Computed values

Q: What does r2SCAN give for BiPd7 (Fm-3m, No. 225)?
A: The colour CIELAB (L*) is 83, the colour CIELAB (a*) is 3, the colour CIELAB (b*) is 3 and the colour CIELAB (C*) is 4.

Task: estimate the r2SCAN result for CoY2La (Cmcm, No. 63).
Answer: mean Bader charge (La) 0.42 e, mean Bader charge (Y) 0.90 e and mean Bader charge (Co) -2.22 e

Task: estimate the r2SCAN+rVV10 result for ScCeRb2S4 (P2/m, No. 10).
Answer: formation energy -2.04 eV per atom

Task: estimate the r2SCAN+rVV10 result for SnMnCu2Te2Se2 (C2, No. 5).
Answer: electron mass (at 16° from a) 0.088 m_e, electron mass (along b) 0.15 m_e and electron mass (at 16° from the normal to the ab plane) 0.19 m_e

Q: What does r2SCAN+rVV10 give for BiAg2SbTe4 (I-4m2, No. 119)?
A: The volume is 28.5 Å³ per atom.

Task: estimate the r2SCAN+U result for VInBaF6 (P3m1, No. 156).
Answer: magnetisation 0.17 T

Task: estimate the r2SCAN result for clinokurchatovite (MgCaB2O5).
Answer: bulk over shear modulus 1.82, longitudinal sound speed 7.99 km/s, transverse sound speed 4.50 km/s, mean sound speed 5.00 km/s, Debye temperature 688 K and minimum lattice thermal conductivity 2.0 W/(m K)

Q: What does r2SCAN+rVV10 give for C10H6N2S3 (P21)?
A: The hole mass (along a) is 1.4 m_e.

Task: estimate the HSE06 result for hoernesite (Mg3(AsO4)2·8H2O).
Answer: theoretical band gap 6.35 eV

Task: estimate the r2SCAN result for Mn2VTa3 (P4/mmm, No. 123).
Answer: absorption of a small sphere in water (400 to 700 nm) 9.4 μm²/μm³ and absorption of a small sphere in water (700 to 1350 nm) 4.4 μm²/μm³

Q: What does r2SCAN+U give for NpIn2CsCl6 (R3, No. 146)?
A: The magnetic moment is 0.40 μB per atom.

Q: What does r2SCAN+rVV10 give for MgAg2GeTe4 (I-42m, No. 121)?
A: The hole mass (in the ab plane) is 0.51 m_e and the hole mass (along c) is 0.55 m_e.

Task: estimate the r2SCAN+rVV10 result for Bi3In2Au4 (C2/m, No. 12).
Answer: states at the Fermi level per eV per atom of its element (Au 5d) 0.094, states at the Fermi level per eV per atom of its element (In 5s) 0.12, states at the Fermi level per eV per atom of its element (In 5p) 0.32, states at the Fermi level per eV per atom of its element (Bi 6s) 0.026 and states at the Fermi level per eV per atom of its element (Bi 6p) 0.65

Task: estimate the r2SCAN result for AlFe3Hf2 (P63/mmc, No. 194).
Answer: magnetic moment 0.00 μB per atom

Task: estimate the r2SCAN result for ZnNb2Hf2 (I4/mmm, No. 139).
Answer: mean Bader charge (Hf) 0.88 e, mean Bader charge (Nb) -0.33 e and mean Bader charge (Zn) -1.10 e

Q: What does r2SCAN give for AmKO4 (C2/c, No. 15)?
A: The volume is 15.5 Å³ per atom.